First-principles data

With r²SCAN ΔSCF on r²SCAN+rVV10 geometries, we obtain for a surface In atom (bonded to 5 O, and to Cl of the adsorbate; 1.2 Å below the adsorbate-free surface's top heavy atom) beside intact adsorbed TaCl5 on a-InGaZnO4 (6.9 OH/nm²) (θ = 0.86 nm⁻²) (remark: its lab check passed, but had no case like this; one small patch, and a learned potential made the glass; the surface is metastable, as it has a lower form; at best metastable, as a reacted form is lower; a bond of the surface opens) a ΔE_B(In 3d5/2) relative to the substrate line of 0.46 eV, an initial-state part of BE(In 3d5/2) − BE(substrate In 3d5/2) of 0.33 eV and an In 3d5/2 core-level shift from the substrate line (final-state part only) of 0.13 eV.
Calculations on the reaction O-H* + Ru(PhEt)(Et-chd) → O-Ru(PhEt)(Et-chd·H)* (Ru(PhEt)(Et-chd) = (1-ethyl-1,4-cyclohexadiene)(ethylbenzene)ruthenium) at a full inhibitor layer of acetic acid (bound by AcOH + OH* → C2H3O2* + H2O; 3.4 per nm²) on amorphous SiO2 with 4.1 OH per nm² (1.45 nm² cell) with HSE06-D3(BJ)//r²SCAN+rVV10 (remark: not checked against measurements; a spectator ligand has slipped on or left its metal; an unconfirmed saddle; one patch of a glass that a learned potential made; the slab has a lower form) yield a transition-state energy referenced to the reactants at infinite separation of 2.12 eV, an activation barrier from the adsorbed state of 2.98 eV and an E_TS(inhibited) − E_TS(uninhibited), each at its best site of 2.93 eV.